DFT results

Task: estimate the DD-r²SCANH result for a neutral Te self-interstitial (Te_i) in HgZn3Te4 [Pmm2, orthorhombic] (32-atom host supercell).
Answer: theoretical maximum gap around the Fermi energy 1.517 eV and theoretical HOMO-LUMO energy gap ΔEHL 1.517 eV

Q: What does mBEEF give for the (010) surface of Sr2CdTeO6 [C2/m] (8.6 Å film)?
A: The IP is 6.4 eV.